| Crystal | System | Method | Remark | Difference in vacancy-mediated diffusion activation energy from Cu self-diffusion, taken as barrier difference less vacancy binding energy [eV] |
|---|---|---|---|---|
| V atom occupying an Cu site in amorphous Cu50Zr50 | site-averaged | DFT-r2SCAN | this method missed its lab check; a learned potential made the glass; only 1 site gave a value; sites were chosen for an easy hop of the host's atom | -0.58 |
| Be-for-Cu substitution in amorphous Cu50Ta50 | site-averaged | RPBE on r2SCAN geometries | the same calculation in r2SCAN missed its lab check; a learned potential made the glass; only 2 sites gave a value; sites were chosen for an easy hop of the host's atom | 0.02 |